Formula; Space group; Case; Theory; Remark; Highest optical phonon frequency at Γ [1/cm]
Zr₄CN; Cmmm; (010) in-plane biaxial strain of +1%; HSEsol; without LO-TO splitting; 621
La₂H₂ClI₃; P3m1; in the unit cell of Y₂H₂ClI₃; HSE06+D3; without LO-TO splitting; 1218
AgCu₅; P4/mmm; -1.5% [110] uniaxial strain; PET-OMAD-S (machine-learned potential); without LO-TO splitting; 247
Pb₂Zn₂S₃Te; Pm; -; r²SCAN; without LO-TO splitting; 331
CsMgAuSe₂; P2/c; -; SevenNet-l3i5 (machine-learned potential); without LO-TO splitting; 295
TaVCrRu; P4mm; -; r²SCAN; without LO-TO splitting; 343
HfZrTiTeSe₅; P1; -; rVV10; without LO-TO splitting; 234
MoVS₄; P2/m; -; r²SCAN+D3(BJ); without LO-TO splitting; 442